According to r2SCAN meta-GGA, Al₄HfZrC₅ [R3m] (ε_biax = +1.5% in the (0001) plane, all other strains zero) has a mean nearest-neighbor separation of 2.101 Å, a shortest center-to-vertex distance in the Hf coordination polyhedron of 2.352 Å and a longest Hf–neighbour distance in the first coordination sphere of 2.379 Å.

According to DFT-LDA, Na₄Ag₄Se₂TeS [I4mm] (+1.6% strain along the [100] axis, no transverse cell relaxation) has a mean nearest-neighbor separation of 2.775 Å, a shortest center-to-vertex distance in the Ag coordination polyhedron of 2.649 Å and a longest Ag–neighbour distance in the first coordination sphere of 3.278 Å.

According to PBE+D3(BJ), W₂SnS₆ [P3m1] (+2.25% [11̄00]/[112̄0] shear strain) has a mean nearest-neighbor separation of 2.456 Å, a shortest center-to-vertex distance in the S coordination polyhedron of 2.428 Å and a longest S–neighbour distance in the first coordination sphere of 2.536 Å.

At the DFT (PBE) level, bcc Co shows a mean nearest-neighbor separation of 2.437 Å, an a of 2.814 Å and a mean bond length between the Co site and its 8 nearest neighbours of 2.437 Å. As measured, it has a = 2.827 Å (bcc).

At the DFT (PBEsol) level, TiNb3Ru8Al4 [R-3m] (+2.4% biaxial strain in the (0001) plane, other dimensions held) shows a mean nearest-neighbor separation of 2.624 Å, a shortest center-to-vertex distance in the Ru coordination polyhedron of 2.597 Å and a longest Ru–neighbour distance in the first coordination sphere of 2.710 Å.

According to r2SCAN meta-GGA, Sn5Se2Te3 [R-3m] (+2.4% uniaxial strain along [0001], other dimensions held) has a mean nearest-neighbor separation of 3.124 Å, a shortest center-to-vertex distance in the Te coordination polyhedron of 3.189 Å and a longest Te–neighbour distance in the first coordination sphere of 3.197 Å.

According to DFT (PBE), CaF2-type CoSi₂ (+6.75% [110]/[001] shear strain) has a mean nearest-neighbor separation of 2.292 Å, a shortest center-to-vertex distance in the Si coordination polyhedron of 2.292 Å and a longest Si–neighbour distance in the first coordination sphere of 2.349 Å.

At the DFT (PBEsol) level, Mn4Ga3Al [Pmmm] (on the lattice of Ti4Ga3Al) shows a mean nearest-neighbor separation of 2.771 Å and a mean bond length between the Mn site and its 12 nearest neighbours of 2.784 Å.

At the DFT (PBE) level, InAl₃O₆ [Cm] (cell parameters taken from InGa₃O₆) shows a mean nearest-neighbor separation of 1.893 Å and an average Al-site bond length (first coordination sphere) of 1.996 Å.

According to DFT (PBEsol), Li₈ZrO₆ [R3̄] (+3.6% [112̄0]/[11̄00] shear strain) has a mean nearest-neighbor separation of 1.925 Å, a shortest center-to-vertex distance in the Li coordination polyhedron of 1.859 Å and a longest Li–neighbour distance in the first coordination sphere of 2.646 Å.

According to DFT (PBEsol), Nb₂O₅ [Pmmn] (cell parameters taken from V₂O₅) has a mean nearest-neighbor separation of 1.811 Å and a mean bond length between the Nb site and its 5 nearest neighbours of 1.909 Å.

At the DFT (PBEsol) level, KNi₂Se₂ [I4/mmm] (ε_biax = +2% in the (001) plane, all other strains zero) shows a mean nearest-neighbor separation of 2.562 Å, a shortest center-to-vertex distance in the Ni coordination polyhedron of 2.356 Å and a longest Ni–neighbour distance in the first coordination sphere of 2.356 Å.